Calculated properties

[DFT-PBE] ScBN2 (R3m): m_e* = 1.26 m_0